First-principles data

3R-molybdenum(IV) selenide (space group R3m, no. 160), 2D form, 4L by PBE+D3(BJ) → average nearest-neighbour interatomic distance 2.527 Å, distance between the outermost atomic planes 22.38 Å, average interlayer spacing 6.344 Å
ZnO (space group F-43m), (110) surface, 8.1 Å film by GGA-PBEsol → average nearest-neighbour interatomic distance 1.920 Å, geometric slab thickness excluding atomic radii 6.478 Å, minimum atomic pair distance r$_{min}$ 1.855 Å